First-principles data

At the OFR2 level, a substitutional tantalum impurity at the tungsten site (TaW) (next to 4 Ti and 10 W) in trigonal Ti₂W₇ (space group P3̄m1) (on 1 of 28 sublattice sites) (remark: doubtful: it includes the strain energy of another functional's geometry) shows a substitution energy of 0.14 eV.